First-principles data

crystal & symmetry & system & theory & remark & result \\
\hline
Ag$_2$BaGeSeS$_3$ & Cm, No. 8 & conduction-band electrons & r²SCAN + spin-orbit coupling & The undoped crystal's own electrons and holes change the coefficient by 10 μV/K or more up to 10¹⁸ per cm³ at 900 K, and the second set's often at heavier doping and lower temperature too. Those values hang on the gap, and on giving electrons and holes the same relaxation time. r2SCAN usually makes a gap too narrow. HSE06 gives these bands a gap of 1.44 eV & thermopower at 300 K for a doping level of 1e+18 cm⁻³ -302 μV K⁻¹; thermopower at 300 K for a doping level of 1e+19 cm⁻³ -127 μV K⁻¹; thermopower at 300 K for a doping level of 1e+20 cm⁻³ -35 μV K⁻¹ \\
TlAlF4 & I4/mcm & holes & HSE06 + spin-orbit coupling & - & thermopower at 300 K for a doping level of 1e+18 cm⁻³ 715 μV K⁻¹; thermopower at 300 K for a doping level of 1e+19 cm⁻³ 517 μV K⁻¹; thermopower at 300 K for a doping level of 1e+20 cm⁻³ 320 μV K⁻¹; thermopower at 300 K for a doping level of 1e+21 cm⁻³ 130 μV K⁻¹ \\